Within DFT-PBEsol, Ag replacing Si (Ag$_{\mathrm{Si}}$) in orthorhombic GeSiO$_4$ in Cmmm (in-plane biaxial strain of -1.5%, (001)-oriented ({001} in the tetragonal setting), 1 of 8 sites doped) is found to have a unit-cell parameter a of 5.971 Å, a lattice parameter b of 6.037 Å, a lattice parameter c of 2.861 Å, a ⟨d$_{NN}$⟩ (dopant site, 6-fold coordination) of 1.989 Å and a relative change in volume per atom of 1.901 %.

Within DFT (r2SCAN), hexagonal Cu$_5$Ca in P6/mmm is found to have a unit-cell parameter a of 5.068 Å and a lattice parameter c of 3.993 Å. In the lab, it shows a = 5.09, c = 4.09 Å (Cu5Ca type).